First-principles data

[DD-PBE0 on r²SCAN geometries] Rh atom dissolved interstitially in amorphous Ta3N5, q = +1, E_F = E_g/2 above the VBM, average of the lowest-energy sites of all cells (remark: not checked against measurements; a learned potential made the glass): solution energy (against a free Rh atom) = -5.45 eV
[DFT-r2SCAN] an extra In atom in amorphous HfO2, charge +1, Fermi level at mid-gap, mean over cells' lowest sites (remark: not checked against measurements; a learned potential made the glass): solution energy (against bulk In) = 1.06 eV, solution energy (against a free In atom) = -1.34 eV
[RPBE on r²SCAN geometries] Hf in P63/mmc, tin substitutional (remark: not checked against measurements): solution energy (against bulk Sn) = -0.74 eV
[RPBE on rescaled r²SCAN geometries] Al in Fm-3m, P trapped at a vacancy, P adjacent to 12 Al, relative to the vacancy-free host and P2 gas (remark: not checked against measurements): solution energy (without zero-point energy) = -0.05 eV, solution energy (with zero-point energy from r2SCAN) = -0.06 eV
[DFT-r2SCAN] TiSi2 in Cmcm, silicon-site germanium, lowest-energy inequivalent site (remark: not checked against measurements): solution energy (against bulk Ge and bulk Si) = 0.32 eV
[DFT-r2SCAN] NbN in P-6m2, Cl trapped at a vacancy of Nb, Cl next to 6 N and 8 Nb, including the vacancy's formation, Cl taken from Cl2 gas, removed Nb referred to the pure element (remark: not checked against measurements): solution energy (without zero-point energy) = 6.86 eV, solution energy (with zero-point energy) = 6.89 eV
[HSE06 on r²SCAN geometries] Rh atom dissolved interstitially in amorphous Ga2O3, q = +1, E_F = E_g/2 above the VBM, average of the lowest-energy sites of all cells (remark: not checked against measurements; a learned potential made the glass): solution energy (against a free Rh atom) = -4.15 eV
[PBEsol on r²SCAN geometries] Mo3Al in Pm-3n, molybdenum-site gallium, chemical-potential range limited by precipitation of the pure elements or by vacancies forming spontaneously, without other compounds as competing phases (remark: not checked against measurements): solution energy (Mo-rich, Ga from bulk Ga) = 1.28 eV, solution energy (Al-rich, Ga from bulk Ga) = 0.96 eV